WC predicts that orthorhombic LiAgSc2 (Cmcm, No. 63) (keeping the Sc2AgZn lattice) has a density of states N(E) averaged over approximately EF ± 0.2 eV of 1.052 states/eV per atom.
SevenNet-l3i5 (machine-learned potential) predicts that rhombohedral Al3CuRh4 (R-3m, No. 166) has a formation enthalpy of -0.89 eV per atom.